First-principles data

Ca2MnBr6 in C2/m was studied in r2SCAN+U+rVV10, where its in-plane electron mass equals 1.3 mₑ, its electron DOS effective mass equals 4.4 mₑ, its Nc at room temperature equals 2.4e+20 cm^-3, its splitting between the lowest CB and the next like-spin CB equals 0.31 eV, its hole eff. mass equals 3.0 mₑ and its in-plane hole effective mass m*h,∥ equals 2.0 mₑ.
monoclinic BiAlCl6 in #14 was studied in r2SCAN+rVV10, where its in-plane electron mass equals 3.8 mₑ, its electron DOS effective mass equals 5.2 mₑ, its Nc at room temperature equals 3e+20 cm^-3, its CB1–CB2 separation equals 0.00 eV, its hole eff. mass equals 22 mₑ and its in-plane hole effective mass m*h,∥ equals 21 mₑ.
monoclinic lithium tetrachloroiodate (LiICl4) in #14 was studied in r2SCAN+rVV10, where its in-plane electron mass equals 0.65 mₑ, its electron DOS effective mass equals 2.8 mₑ, its Nc at room temperature equals 1.2e+20 cm^-3, its CB1–CB2 separation equals 0.00 eV, its hole eff. mass equals 4.8 mₑ and its in-plane hole effective mass m*h,∥ equals 4.2 mₑ.
Within r2SCAN+rVV10, monoclinic C3H10I3NO3Pb in #5 is found to have an in-plane electron mass of 0.19 mₑ, an electron DOS effective mass of 1.6 mₑ, a Nc at room temperature of 5.2e+19 cm^-3, a CB1–CB2 separation of 0.06 eV, a hole eff. mass of 0.89 mₑ and an in-plane hole effective mass m*h,∥ of 0.59 mₑ.
triclinic BaZnSn2F8 in #2 was studied in r2SCAN+rVV10, where its in-plane electron mass equals 1.0 mₑ, its electron DOS effective mass equals 1.4 mₑ, its Nc at room temperature equals 4.4e+19 cm^-3, its CB1–CB2 separation equals 0.32 eV, its hole eff. mass equals 2.1 mₑ and its in-plane hole effective mass m*h,∥ equals 1.4 mₑ.
Within r2SCAN+rVV10, monoclinic AgAuBr2 in #12 is found to have an in-plane electron mass of 0.46 mₑ, an electron DOS effective mass of 1.1 mₑ, a Nc at room temperature of 2.7e+19 cm^-3, a CB1–CB2 separation of 1.32 eV, a hole eff. mass of 0.85 mₑ and an in-plane hole effective mass m*h,∥ of 0.77 mₑ.
triclinic Ca(OH)Cl·4H2O in #2 was studied in r2SCAN+rVV10, where its in-plane electron mass equals 0.49 mₑ, its electron DOS effective mass equals 0.51 mₑ, its Nc at room temperature equals 9.1e+18 cm^-3, its CB1–CB2 separation equals 2.08 eV, its hole eff. mass equals 5.8 mₑ and its in-plane hole effective mass m*h,∥ equals 3.9 mₑ.
monoclinic IrHBr4 in #15 was studied in r2SCAN+rVV10, where its in-plane electron mass equals 1.1 mₑ, its electron DOS effective mass equals 3.6 mₑ, its Nc at room temperature equals 1.7e+20 cm^-3, its CB1–CB2 separation equals 0.04 eV, its hole eff. mass equals 3.8 mₑ and its in-plane hole effective mass m*h,∥ equals 2.8 mₑ.
monoclinic NiSb2Se4 in #12 was studied in r2SCAN+rVV10, where its in-plane electron mass equals 0.61 mₑ, its electron DOS effective mass equals 2.3 mₑ, its Nc at room temperature equals 9e+19 cm^-3, its splitting between the lowest CB and the next like-spin CB equals 0.13 eV, its hole eff. mass equals 1.3 mₑ and its in-plane hole effective mass m*h,∥ equals 1.0 mₑ.
Within r2SCAN+rVV10, monoclinic CaZrCl6 in #12 is found to have an in-plane electron mass of 1.9 mₑ, an electron DOS effective mass of 2.7 mₑ, a Nc at room temperature of 1.1e+20 cm^-3, a CB1–CB2 separation of 0.06 eV, a hole eff. mass of 4.0 mₑ and an in-plane hole effective mass m*h,∥ of 3.1 mₑ.
Within r2SCAN+U+rVV10, monoclinic Co(HSeO3)2·2H2O in #14 is found to have an in-plane electron mass of 2.2 mₑ, an electron DOS effective mass of 1.4 mₑ, a Nc at room temperature of 4.4e+19 cm^-3, a splitting between the lowest CB and the next like-spin CB of 0.19 eV, a separation between the spin-up and spin-down conduction band minima of 0.52 eV and a hole eff. mass of 7.7 mₑ.
Within r2SCAN+rVV10, monoclinic UBr3F in #12 is found to have an in-plane electron mass of 11 mₑ, an electron DOS effective mass of 7.3 mₑ, a Nc at room temperature of 4.9e+20 cm^-3, a splitting between the lowest CB and the next like-spin CB of 0.00 eV, a separation between the spin-up and spin-down conduction band minima of 0.73 eV and a hole eff. mass of 13 mₑ.
Within r2SCAN+rVV10, monoclinic MgV2O2F8 in #12 is found to have an in-plane electron mass of 12 mₑ, an electron DOS effective mass of 26 mₑ, a Nc at room temperature of 3.3e+21 cm^-3, a CB1–CB2 separation of 0.00 eV, a hole eff. mass of 14 mₑ and an in-plane hole effective mass m*h,∥ of 19 mₑ.
Within r2SCAN+rVV10, Bi5O7F in C2/m is found to have an in-plane electron mass of 1.0 mₑ, an electron DOS effective mass of 1.8 mₑ, a Nc at room temperature of 5.9e+19 cm^-3, a CB1–CB2 separation of 0.12 eV, a hole eff. mass of 3.4 mₑ and an in-plane hole effective mass m*h,∥ of 2.3 mₑ.
KNaPbS2 in C2/m was studied in r2SCAN+rVV10, where its in-plane electron mass equals 0.39 mₑ, its electron DOS effective mass equals 0.56 mₑ, its Nc at room temperature equals 1.1e+19 cm^-3, its CB1–CB2 separation equals 1.04 eV, its hole eff. mass equals 2.6 mₑ and its in-plane hole effective mass m*h,∥ equals 3.4 mₑ.
monoclinic C9H4Ag2N2O3 in #15 was studied in r2SCAN+rVV10, where its in-plane electron mass equals 0.70 mₑ, its electron DOS effective mass equals 1.8 mₑ, its Nc at room temperature equals 6.3e+19 cm^-3, its CB1–CB2 separation equals 0.59 eV, its hole eff. mass equals 3.0 mₑ and its in-plane hole effective mass m*h,∥ equals 2.1 mₑ.